Calculations on hexagonal YFe₆Si₆(101̄1) surface (space group P6/mmm, #191) (3.7 Å thick layer) with PBEsol yield a surface formation energy of 2.4 J m⁻².
Calculations on the point defect Fe_Co in rhombohedral CoIrF₆ (space group R3̄, #148) (1 in every 4 substituted) with PBEsol yield a N(E) within ~0.4 eV of E_F of 0.731 states/eV per atom, a degree of spin polarisation around E_F of -50.72 %, a total magnetization of the cell of 16.99 Bohr magnetons and a maximum spin magnetic moment on a single atom of 3.833 Bohr magnetons.
With TASK, we obtain for Cd substituting for Al in CaAlB3O7 (space group Cmme) (1 in 4) a total magnetization of the cell of 0.999 Bohr magnetons and a maximum spin magnetic moment on a single atom of 0.238 Bohr magnetons.
Calculations on orthorhombic LaHCl₂ (space group Cmcm, #63) with SevenNet-0+D3(BJ) (machine-learned potential) (remark: doubtful: it relaxed to a cell whose proportions differ from the given one's by over 8%) yield an average volume per atom of 21 A^3/atom.
With HSE06, we obtain for tetragonal LaMnFeSi₂ (space group I4̄m2, #119) a theoretical bandgap of 0.0 eV.
With HSE06, we obtain for ScSbO4 (space group P21/c) a median optical excitation energy of 10.23 eV.
With PBEsol, we obtain for monoclinic Cs₂Pb₂STe₂(010) surface (space group C2/m, #12) (13.1 Å thick layer) an ionization energy of 3.3 eV.
Calculations on tetragonal Sc₃MnNi₂(110) surface (space group P4/mmm, #123) (8.8 Å thick layer) with HSE06 yield a vacuum work function of 3.5 eV.
Calculations on the point defect Ca_Bi× in tetragonal Ca₂GaBi₄ (space group I4/mmm, #139) (28-atom cell, μ_i = μ_i(pure element)) with PBEsol (remark: doubtful) yield a formation energy E_f of -0.2 eV.
With rev-vdW-DF2, we obtain for the point defect Pb_Ga in cubic Ti₃Ga₂O (space group P4₁32, #213) (1 in every 8 substituted) a N(E) within ~0.4 eV of E_F of 0.459 states/eV per atom.
Calculations on hexagonal TiCu₃Al₂ (space group P6₃/mmc, #194) with vdW-DF3-opt1 yield a N(E) within ~0.4 eV of E_F of 0.475 states/eV per atom.
With r2SCAN, we obtain for monoclinic La₂C₂N₄ClF (space group Pm, #6) a ρ_calc of 4.482 g/cm^3, an average distance from each atom to its closest neighbor of 1.786 Å, a unit-cell edge length a of 5.409 Å, a lattice constant b of 3.889 Å, a lattice parameter c of 7.295 Å and a conventional-cell β of 95.54 °.